First-principles data

Task: estimate the optB88-vdW//r2SCAN+rVV10 result for the reaction Hf(NMe2)4 → HfC8H24N4(H)* (in which the surface's O-H bond parts, with what it took from the surface in brackets; Hf(NMe2)4 = tetrakis(dimethylamido)hafnium) at a full inhibitor layer of FC6H4NH2 (bound by FC6H4NH2 + OH* → C6H5NF* + H2O; 3.3 per nm²), less one molecule per cell, on amorphous HfO2 with 6.7 OH per nm² (1.19 nm² cell) (remark: not checked against measurements; one patch of a glass that a learned potential made).
Answer: reaction energy with the products still adsorbed, referenced to the separated reactants -1.75 eV